DFT results

Crystal; Symmetry; Theory; Electron effective mass [m_e]
NpPb₂O₅; Immm, no. 71; DFT (r2SCAN); 4.00
α-Bi₄P₆Se₁₈; -; r2SCAN+rVV10; 0.80
RbBrCl6; C2/m; r2SCAN+rVV10; 0.95
La3Cu3As4; I-43d; DFT (r2SCAN); 0.40
MnRaSbF; P4/nmm, no. 129; r2SCAN+rVV10; 2.00
ZnCdTeSe; P3m1, no. 156; r2SCAN+rVV10; 0.11
TaNaF₆; Fm3̄m, no. 225; DFT (r2SCAN); 18.00
Li₃CmSe₃; R3̄, no. 148; DFT (r2SCAN); 21.00